DFT results

## TiPt3Zn2 in P4/mmm, tetragonal
r2SCAN meta-GGA results
net magnetization: 0.00 Bohr magnetons per atom

## Ca2MnPt3Si4 in P-4m2, tetragonal
r2SCAN meta-GGA results
net magnetization: 0.00 Bohr magnetons per atom